DFT results

Calculations on Fe2CoPd5 [P4/mmm] (-0.75% biaxial strain in the (100) plane) with WC yield a theoretical band gap of 0.00 eV.